* free-standing HfO2 slab (parent phase: polar orthorhombic Pca21, orientation: (010), cation layers: 6), polar axis c, 2×1 cell, bare, doped with 1 La for Hf and 1 interstitial H per 53 Å² cell, dopants in the middle layers: one-shot HSE06 on r²SCAN+rVV10 orbitals and geometries (remark: not checked against measurements) solution energy relative to hexagonal La2O3, H2O and monoclinic HfO2 -0.109 eV per La
* free-standing Hf0.5Zr0.5O2 slab (parent phase: polar orthorhombic Pca21, orientation: (010), cation layers: 6), polar axis c, Hf and Zr in alternate planes, 2×1 cell, bare, doped with 1 La for Hf and 1 interstitial H per 53 Å² cell, dopants in the second cation layer: r²SCAN on r²SCAN+rVV10 geometries (remark: not checked against measurements) solution energy relative to hexagonal La2O3, H2O and monoclinic HfO2 -0.901 eV per La, change in the vacuum level difference across the slab relative to the undoped slab (surface closer to the dopants minus surface farther away) -0.03 eV